Relaxed structures from a DFT study of CH2 adsorbed on Mo(110) precovered with 12.5 CO per nm²

They can include metastable forms and reference structures, such as a clean host or a free molecule. Learned potentials proposed many of the starting structures, and made any amorphous part.

A slab (C15H2Mo64O14), relaxed in rev-vdW-DF2 with the first 32 atoms held:
95
Lattice="10.9074 0 0 -3.6358 10.2836 0 0 0 22.5" pbc="T T F"
Mo 0 0 6
Mo 2.727 0 6
Mo 5.454 0 6
Mo 8.181 0 6
Mo -0.909 2.571 6
Mo 1.818 2.571 6
Mo 4.545 2.571 6
Mo 7.272 2.571 6
Mo -1.818 5.142 6
Mo 0.909 5.142 6
Mo 3.636 5.142 6
Mo 6.363 5.142 6
Mo -2.727 7.713 6
Mo 0 7.713 6
Mo 2.727 7.713 6
Mo 5.454 7.713 6
Mo 0.909 1.285 8.226
Mo 3.636 1.285 8.226
Mo 6.363 1.285 8.226
Mo 9.089 1.285 8.226
Mo 0 3.856 8.226
Mo 2.727 3.856 8.226
Mo 5.454 3.856 8.226
Mo 8.181 3.856 8.226
Mo -0.909 6.427 8.226
Mo 1.818 6.427 8.226
Mo 4.545 6.427 8.226
Mo 7.272 6.427 8.226
Mo -1.818 8.998 8.226
Mo 0.909 8.998 8.226
Mo 3.636 8.998 8.226
Mo 6.363 8.998 8.226
Mo 2.727 0.004 10.435
Mo 8.181 0.001 10.448
Mo -0.907 2.569 10.446
Mo 7.274 2.565 10.446
Mo 0.929 5.127 10.434
Mo 3.636 5.142 10.446
Mo 6.36 5.148 10.438
Mo 5.445 7.715 10.442
Mo 0.014 0.001 10.45
Mo 1.821 2.572 10.456
Mo 4.546 2.569 10.452
Mo -1.803 5.149 10.459
Mo -0.015 7.717 10.462
Mo 2.726 7.71 10.451
Mo 8.159 7.707 10.472
Mo 1.822 10.281 10.457
Mo -0.921 6.391 12.617
Mo 0.899 1.305 12.695
Mo 3.626 1.288 12.688
Mo 6.361 1.278 12.684
Mo 9.09 1.291 12.692
Mo -0.014 3.865 12.688
Mo 2.724 3.869 12.691
Mo 5.456 3.874 12.685
Mo 8.159 3.858 12.667
Mo 1.807 6.429 12.678
Mo 4.596 6.443 12.68
Mo 7.307 6.483 12.652
Mo 0.903 8.987 12.694
Mo 3.642 8.994 12.693
Mo 6.322 9.022 12.666
Mo -1.826 8.994 12.761
C -2.106 7.239 14.155
C -0.861 4.502 14.424
C 1.892 4.471 14.448
C 7.297 4.496 14.395
C 5.561 1.816 14.474
C 8.286 1.811 14.487
C 0.079 1.892 14.468
C 2.828 1.887 14.461
C 4.607 4.379 14.461
C 1.075 7.061 14.461
H 7.729 7.097 14.539
C 2.925 9.538 14.513
C 0.173 9.614 14.478
C 4.055 7.003 14.563
C 5.708 9.355 14.574
C -2.503 9.589 14.575
H -1.56 7.235 15.114
O 7.142 4.761 15.522
O 5.41 1.921 15.621
O 8.127 1.943 15.631
O -0.062 2.029 15.615
O 2.676 2.004 15.608
O 4.445 4.448 15.611
O 1.724 4.57 15.596
O -1.035 4.703 15.559
O 0.831 7.144 15.597
O 0.063 9.74 15.631
O 3.9 7.11 15.706
O 5.562 9.457 15.719
O 2.786 9.647 15.661
O -2.643 9.746 15.716

A slab (C15H2Mo64O14), relaxed in rev-vdW-DF2 with the first 32 atoms held:
95
Lattice="10.9074 0 0 -3.6358 10.2836 0 0 0 22.5" pbc="T T F"
Mo 0 0 6
Mo 2.727 0 6
Mo 5.454 0 6
Mo 8.181 0 6
Mo -0.909 2.571 6
Mo 1.818 2.571 6
Mo 4.545 2.571 6
Mo 7.272 2.571 6
Mo -1.818 5.142 6
Mo 0.909 5.142 6
Mo 3.636 5.142 6
Mo 6.363 5.142 6
Mo -2.727 7.713 6
Mo 0 7.713 6
Mo 2.727 7.713 6
Mo 5.454 7.713 6
Mo 0.909 1.285 8.226
Mo 3.636 1.285 8.226
Mo 6.363 1.285 8.226
Mo 9.089 1.285 8.226
Mo 0 3.856 8.226
Mo 2.727 3.856 8.226
Mo 5.454 3.856 8.226
Mo 8.181 3.856 8.226
Mo -0.909 6.427 8.226
Mo 1.818 6.427 8.226
Mo 4.545 6.427 8.226
Mo 7.272 6.427 8.226
Mo -1.818 8.998 8.226
Mo 0.909 8.998 8.226
Mo 3.636 8.998 8.226
Mo 6.363 8.998 8.226
Mo 5.451 0.011 10.445
Mo 8.181 0.007 10.434
Mo 1.824 2.568 10.447
Mo 3.663 5.144 10.443
Mo 6.381 5.124 10.441
Mo 9.078 5.136 10.443
Mo -3.633 10.281 10.448
Mo -0.903 2.573 10.454
Mo 4.548 2.566 10.453
Mo 7.274 2.569 10.456
Mo 0.907 5.156 10.463
Mo -2.722 7.699 10.454
Mo -0.009 7.71 10.459
Mo 2.696 7.732 10.451
Mo 5.437 7.697 10.457
Mo -0.894 10.274 10.463
Mo 1.894 6.409 12.59
Mo 4.525 6.432 12.591
Mo 0.911 1.282 12.69
Mo 3.635 1.294 12.701
Mo 6.357 1.278 12.691
Mo 9.076 1.287 12.683
Mo -0.016 3.853 12.689
Mo 2.72 3.86 12.692
Mo 5.448 3.859 12.677
Mo 8.174 3.879 12.693
Mo 7.244 6.438 12.681
Mo -1.843 9.016 12.686
Mo 3.626 8.957 12.674
Mo 6.353 9.003 12.682
Mo -0.868 6.458 12.771
Mo 0.909 8.975 12.772
C 0.678 7.22 14.155
C -0.883 4.403 14.447
C 1.838 4.424 14.431
C 7.284 4.431 14.442
C 4.553 4.483 14.392
C 6.245 7.023 14.357
C 5.61 1.746 14.524
C 0.121 1.873 14.468
C 2.864 1.893 14.487
C 8.279 1.87 14.461
H 1.714 6.777 14.454
C -1.884 6.96 14.47
C -2.501 9.613 14.509
C 5.639 9.665 14.468
C 3.016 8.973 14.617
C 0.296 9.64 14.584
H 0.336 7.363 15.188
O 4.371 4.732 15.517
O 5.876 7.081 15.465
O -0.027 1.983 15.616
O 2.714 2.029 15.633
O 8.154 2.005 15.61
O -1.042 4.513 15.596
O 1.663 4.616 15.567
O 7.112 4.557 15.587
O -2.095 7.053 15.612
O 5.526 9.787 15.619
O 5.456 1.882 15.667
O -2.631 9.732 15.657
O 0.155 9.777 15.727
O 2.866 8.921 15.763

A slab (C15H2Mo64O14), relaxed in rev-vdW-DF2 with the first 32 atoms held:
95
Lattice="10.9074 0 0 -3.6358 10.2836 0 0 0 22.5" pbc="T T F"
Mo 0 0 6
Mo 2.727 0 6
Mo 5.454 0 6
Mo 8.181 0 6
Mo -0.909 2.571 6
Mo 1.818 2.571 6
Mo 4.545 2.571 6
Mo 7.272 2.571 6
Mo -1.818 5.142 6
Mo 0.909 5.142 6
Mo 3.636 5.142 6
Mo 6.363 5.142 6
Mo -2.727 7.713 6
Mo 0 7.713 6
Mo 2.727 7.713 6
Mo 5.454 7.713 6
Mo 0.909 1.285 8.226
Mo 3.636 1.285 8.226
Mo 6.363 1.285 8.226
Mo 9.089 1.285 8.226
Mo 0 3.856 8.226
Mo 2.727 3.856 8.226
Mo 5.454 3.856 8.226
Mo 8.181 3.856 8.226
Mo -0.909 6.427 8.226
Mo 1.818 6.427 8.226
Mo 4.545 6.427 8.226
Mo 7.272 6.427 8.226
Mo -1.818 8.998 8.226
Mo 0.909 8.998 8.226
Mo 3.636 8.998 8.226
Mo 6.363 8.998 8.226
Mo 2.728 0.013 10.443
Mo 8.184 -0.001 10.448
Mo 1.841 2.56 10.441
Mo 7.266 2.57 10.434
Mo 0.916 5.117 10.443
Mo 6.351 5.141 10.444
Mo 2.732 7.709 10.447
Mo 0.015 0 10.454
Mo -0.9 2.593 10.457
Mo 4.548 2.57 10.455
Mo 3.641 5.141 10.453
Mo 9.062 5.165 10.451
Mo -2.727 7.723 10.46
Mo -0.014 7.711 10.463
Mo 5.468 7.703 10.462
Mo 1.818 10.278 10.454
Mo -0.01 3.875 12.591
Mo -0.866 6.362 12.59
Mo 0.891 1.31 12.681
Mo 3.613 1.286 12.693
Mo 6.357 1.299 12.683
Mo 9.082 1.295 12.683
Mo 2.724 3.862 12.677
Mo 5.459 3.866 12.69
Mo 8.216 3.88 12.675
Mo 1.813 6.434 12.692
Mo 4.536 6.427 12.701
Mo 0.907 9.015 12.688
Mo 3.64 8.999 12.69
Mo 6.338 9.018 12.686
Mo 7.294 6.438 12.772
Mo -1.833 8.951 12.772
C -2.035 7.237 14.155
C 2.797 1.942 14.442
C 0.009 2.058 14.357
C 1.838 4.501 14.392
C 0.985 7.078 14.43
C 0.101 9.651 14.447
C 8.223 1.761 14.466
C 5.542 1.86 14.46
C 4.771 4.421 14.523
H -1.274 6.405 14.453
C 3.713 6.958 14.485
C 5.555 9.456 14.505
C 2.821 9.551 14.467
C -2.642 9.741 14.472
C 7.972 4.459 14.611
C 6.459 6.812 14.578
H -2.284 7.511 15.188
O -0.169 2.386 15.465
O 1.543 4.589 15.517
O 8.07 1.829 15.617
O 5.375 1.935 15.609
O 2.622 2.063 15.587
O 3.534 7.056 15.631
O 0.745 7.179 15.566
O 2.668 9.655 15.615
O -0.055 9.765 15.596
O -2.8 9.91 15.614
O 4.594 4.522 15.666
O 6.283 6.905 15.721
O 5.401 9.542 15.653
O 7.962 4.617 15.758

A slab (C15H2Mo64O14), relaxed in rev-vdW-DF2 with the first 32 atoms held:
95
Lattice="10.9074 0 0 -3.6358 10.2836 0 0 0 22.5" pbc="T T F"
Mo 0 0 6
Mo 2.727 0 6
Mo 5.454 0 6
Mo 8.181 0 6
Mo -0.909 2.571 6
Mo 1.818 2.571 6
Mo 4.545 2.571 6
Mo 7.272 2.571 6
Mo -1.818 5.142 6
Mo 0.909 5.142 6
Mo 3.636 5.142 6
Mo 6.363 5.142 6
Mo -2.727 7.713 6
Mo 0 7.713 6
Mo 2.727 7.713 6
Mo 5.454 7.713 6
Mo 0.909 1.285 8.226
Mo 3.636 1.285 8.226
Mo 6.363 1.285 8.226
Mo 9.089 1.285 8.226
Mo 0 3.856 8.226
Mo 2.727 3.856 8.226
Mo 5.454 3.856 8.226
Mo 8.181 3.856 8.226
Mo -0.909 6.427 8.226
Mo 1.818 6.427 8.226
Mo 4.545 6.427 8.226
Mo 7.272 6.427 8.226
Mo -1.818 8.998 8.226
Mo 0.909 8.998 8.226
Mo 3.636 8.998 8.226
Mo 6.363 8.998 8.226
Mo 2.728 0.005 10.435
Mo 8.181 0.001 10.449
Mo -0.906 2.569 10.445
Mo 7.275 2.565 10.446
Mo 0.929 5.127 10.434
Mo 3.636 5.142 10.446
Mo 6.36 5.149 10.439
Mo 5.446 7.716 10.442
Mo 0.015 0.001 10.45
Mo 1.822 2.572 10.455
Mo 4.547 2.569 10.452
Mo -1.803 5.148 10.459
Mo -0.014 7.717 10.462
Mo 2.726 7.71 10.451
Mo 8.16 7.707 10.472
Mo 1.823 10.281 10.457
Mo -0.92 6.389 12.617
Mo 0.9 1.306 12.694
Mo 3.627 1.287 12.688
Mo 6.362 1.278 12.684
Mo 9.091 1.292 12.692
Mo -0.012 3.865 12.687
Mo 2.725 3.869 12.691
Mo 5.457 3.874 12.685
Mo 8.161 3.857 12.667
Mo 1.808 6.429 12.678
Mo 4.597 6.444 12.681
Mo 7.308 6.484 12.653
Mo 0.904 8.986 12.693
Mo 3.643 8.995 12.693
Mo 6.324 9.022 12.668
Mo -1.825 8.993 12.761
C -2.102 7.238 14.154
C -0.858 4.502 14.424
C 1.895 4.472 14.449
C 7.301 4.499 14.393
C 5.564 1.82 14.474
C 8.289 1.816 14.486
C 0.083 1.891 14.469
C 2.83 1.888 14.462
C 4.611 4.383 14.462
C 1.076 7.062 14.46
H 7.73 7.102 14.536
C 2.924 9.542 14.512
C 0.171 9.614 14.477
C 4.054 7.007 14.562
C 5.707 9.359 14.574
C -2.506 9.582 14.574
H -1.562 7.235 15.116
O 7.146 4.764 15.52
O 5.414 1.926 15.621
O 8.131 1.949 15.631
O -0.059 2.027 15.616
O 2.679 2.004 15.609
O 4.449 4.454 15.611
O 1.727 4.573 15.597
O -1.032 4.701 15.559
O 0.832 7.146 15.596
O 0.06 9.738 15.63
O 3.9 7.115 15.705
O 5.56 9.463 15.718
O -2.645 9.737 15.715
O 2.785 9.652 15.659
